DFT results

ordered ZnSe₀.₅S₀.₅ (P-4m2); PET-MAD-S 1.6+D3(BJ) (machine-learned potential); elastic tensor component C44 44.15 GPa; Poisson's ratio (Voigt–Reuss–Hill average) 0.302; isotropic aggregate V_P 4.837 km s⁻¹; transverse acoustic velocity v_T in polycrystalline form 2.578 km s⁻¹; elastic Debye temperature θ_D 311.8 K
ScCu2InO4 (P-3m1); MACE-MPA-0 (machine-learned potential); elastic tensor component C44 15.24 GPa; Poisson's ratio (Voigt–Reuss–Hill average) 0.366; isotropic aggregate V_P 5.684 km s⁻¹; transverse acoustic velocity v_T in polycrystalline form 2.611 km s⁻¹; elastic Debye temperature θ_D 365.8 K